First-principles data

Within mBEEF, WO2 (space group Fm-3m) is found to have a density of states within about 0.2 eV of the Fermi level of 1.532 states/eV per atom and a mean Fermi velocity of 1.948 10⁵ m/s.
Within HSE06, NbFeCoSi (space group F-43m) is found to have a density of states within about 0.2 eV of the Fermi level of 0.112 states/eV per atom, a spin polarisation near the Fermi level of 76.67 % and a largest spin moment on one atom of 1.441 μB.
NbBSe (space group R-3m) (+1.5% strain along the [1-100] axis, no transverse cell relaxation) was studied in r2SCAN+D3(BJ), where its density of states within about 0.2 eV of the Fermi level equals 0.199 states/eV per atom, its energy relative to the unstrained cell equals 2.967 meV/atom and its uniaxial stress, positive in tension equals 4.087 GPa.
Within rev-vdW-DF2, GeTe (space group Cmcm) is found to have a density of states within about 0.2 eV of the Fermi level of 0.268 states/eV per atom and a mean Fermi velocity of 4.655 10⁵ m/s.
Within r2SCAN+rVV10, Ti6RhNi (space group Pm-3) is found to have a density of states within about 0.2 eV of the Fermi level of 1.199 states/eV per atom.
Within rVV10, TcNiPdSe6 (space group P312) is found to have a density of states within about 0.2 eV of the Fermi level of 0.674 states/eV per atom, a spin polarisation near the Fermi level of -27.46 % and a largest spin moment on one atom of 1.526 μB.
Ge3STe5 (space group P3m1) (in the Zr3STe5 lattice) was studied in rVV10, where its density of states within about 0.2 eV of the Fermi level equals 0.798 states/eV per atom.
Ag3Ge (space group Pm-3m) was studied in r²SCAN, where its density of states within about 0.2 eV of the Fermi level equals 0.303 states/eV per atom, its mean Fermi velocity equals 10.98 10⁵ m/s, its shear modulus (Hill average) equals 23.52 GPa, its Young's modulus (Hill average) equals 65.30 GPa, its elastic constant C11 equals 118.8 GPa and its elastic constant C12 equals 86.71 GPa.
Within HISS, Pb2TiSe2S2 (space group Fmm2) (on the lattice of Cd2TiSe2S2) is found to have a density of states within about 0.2 eV of the Fermi level of 0.049 states/eV per atom.
cubic Laves phase TaCr2 (+2% [111] uniaxial strain) was studied in LAK, where its density of states within about 0.2 eV of the Fermi level equals 0.788 states/eV per atom, its energy relative to the unstrained cell equals 4.543 meV/atom and its uniaxial stress, positive in tension equals 5.110 GPa.
RhCu2In (space group I-4m2) was studied in HSE06, where its density of states within about 0.2 eV of the Fermi level equals 0.253 states/eV per atom and its mean Fermi velocity equals 10.02 10⁵ m/s.
Within WC, Be (space group P63/mmc) (shear strain of +5.4% between the [0001] and [11-20] directions) is found to have a density of states within about 0.2 eV of the Fermi level of 0.070 states/eV per atom, a Drude plasma energy (mean over directions) of 5.748 eV and a resistivity times mean free path, ρλ (mean over directions) of 18.77 10⁻¹⁶ Ω m².
YNiB2 (space group Amm2) was studied in HSE06, where its density of states within about 0.2 eV of the Fermi level equals 0.353 states/eV per atom, its mean Fermi velocity equals 3.977 10⁵ m/s, its shear modulus (Hill average) equals 59.04 GPa, its Young's modulus (Hill average) equals 154.6 GPa, its Poisson's ratio (Hill average) equals 0.309 and its longitudinal speed of sound in a polycrystal equals 6.421 km/s.
Hf2SSe2Te (space group P3m1) (+1.5% uniaxial strain along [11-20]) was studied in LDA, where its density of states within about 0.2 eV of the Fermi level equals 0.207 states/eV per atom.
Within TM, Sc3Pd2Mg3Si (space group P-62m) (remark: doubtful) is found to have a density of states within about 0.2 eV of the Fermi level of 0.620 states/eV per atom.
Within PBEsol+SOC, La2SnTe (space group R-3m) is found to have a density of states within about 0.2 eV of the Fermi level of 0.301 states/eV per atom.